r²SCAN predicts that Mn2CaSr3O5S2 (I-4m2, #119) (temp. 600 K) has a frequency at which the normalised accumulated lattice thermal conductivity for 100 nm crystallites reaches 50% of 82 cm^-1 and a frequency at which the normalised accumulated lattice thermal conductivity for 100 nm crystallites reaches 90% of 306 cm^-1. r²SCAN gives Cr5CsS8 (C2/m, #12) (temp. 600 K) a frequency at which the normalised accumulated lattice thermal conductivity for 100 nm crystallites reaches 50% of 106 cm^-1 and a frequency at which the normalised accumulated lattice thermal conductivity for 100 nm crystallites reaches 90% of 199 cm^-1. r²SCAN+U gives MnNa2SiO4 (Pc, #7) (temp. 300 K) a frequency at which the normalised accumulated lattice thermal conductivity for 100 nm crystallites reaches 50% of 67 cm^-1 and a frequency at which the normalised accumulated lattice thermal conductivity for 100 nm crystallites reaches 90% of 159 cm^-1. r²SCAN predicts that Cr4InCuS8 (F-43m, #216) (temp. 300 K) has a frequency at which the normalised accumulated lattice thermal conductivity for 100 nm crystallites reaches 50% of 73 cm^-1 and a frequency at which the normalised accumulated lattice thermal conductivity for 100 nm crystallites reaches 90% of 178 cm^-1. r²SCAN gives CaSO3 (P21/c, #14) (temp. 600 K) a frequency at which the normalised accumulated lattice thermal conductivity for 100 nm crystallites reaches 50% of 77 cm^-1 and a frequency at which the normalised accumulated lattice thermal conductivity for 100 nm crystallites reaches 90% of 218 cm^-1. r²SCAN+rVV10 gives LaLi3Te3 (R-3, #148) (temp. 300 K) a frequency at which the normalised accumulated lattice thermal conductivity for 100 nm crystallites reaches 50% of 36 cm^-1 and a frequency at which the normalised accumulated lattice thermal conductivity for 100 nm crystallites reaches 90% of 97 cm^-1. r²SCAN gives BaPt4As6 (C2/c) (at 300 K) a frequency at which the normalised accumulated lattice thermal conductivity for 100 nm crystallites reaches 50% of 63 cm^-1 and a frequency at which the normalised accumulated lattice thermal conductivity for 100 nm crystallites reaches 90% of 129 cm^-1. r²SCAN+rVV10 gives AlBa3P3 (Cmce, #64) (temp. 600 K) a frequency at which the normalised accumulated lattice thermal conductivity for 100 nm crystallites reaches 50% of 35 cm^-1 and a frequency at which the normalised accumulated lattice thermal conductivity for 100 nm crystallites reaches 90% of 86 cm^-1. r²SCAN+U gives Mo(PO4)F (C2/m) (at 600 K) a frequency at which the normalised accumulated lattice thermal conductivity for 100 nm crystallites reaches 50% of 84 cm^-1 and a frequency at which the normalised accumulated lattice thermal conductivity for 100 nm crystallites reaches 90% of 343 cm^-1. r²SCAN+U gives CrMnSb2O8 (Cmmm, #65) (temp. 600 K) a frequency at which the normalised accumulated lattice thermal conductivity for 100 nm crystallites reaches 50% of 134 cm^-1 and a frequency at which the normalised accumulated lattice thermal conductivity for 100 nm crystallites reaches 90% of 319 cm^-1. r²SCAN+rVV10 gives AuSrBaP (F-43m, #216) (temp. 300 K) a frequency at which the normalised accumulated lattice thermal conductivity for 100 nm crystallites reaches 50% of 73 cm^-1 and a frequency at which the normalised accumulated lattice thermal conductivity for 100 nm crystallites reaches 90% of 168 cm^-1. r²SCAN gives NbSb3O8 (Pc, #7) (temp. 300 K) a frequency at which the normalised accumulated lattice thermal conductivity for 100 nm crystallites reaches 50% of 71 cm^-1 and a frequency at which the normalised accumulated lattice thermal conductivity for 100 nm crystallites reaches 90% of 277 cm^-1. r²SCAN gives BaAl4Sb2O12 (I4/m) (at 300 K) a frequency at which the normalised accumulated lattice thermal conductivity for 100 nm crystallites reaches 50% of 106 cm^-1 and a frequency at which the normalised accumulated lattice thermal conductivity for 100 nm crystallites reaches 90% of 337 cm^-1. r²SCAN+rVV10 predicts that alphaII-VO5P (temp. 300 K) has a frequency at which the normalised accumulated lattice thermal conductivity for 100 nm crystallites reaches 50% of 135 cm^-1 and a frequency at which the normalised accumulated lattice thermal conductivity for 100 nm crystallites reaches 90% of 366 cm^-1. r²SCAN+rVV10 predicts that CaSc2Se4 (P2/m) (at 600 K) has a frequency at which the normalised accumulated lattice thermal conductivity for 100 nm crystallites reaches 50% of 79 cm^-1 and a frequency at which the normalised accumulated lattice thermal conductivity for 100 nm crystallites reaches 90% of 167 cm^-1. r²SCAN+U gives Ni2FeTaO6 (R3) (at 300 K) a frequency at which the normalised accumulated lattice thermal conductivity for 100 nm crystallites reaches 50% of 83 cm^-1 and a frequency at which the normalised accumulated lattice thermal conductivity for 100 nm crystallites reaches 90% of 211 cm^-1.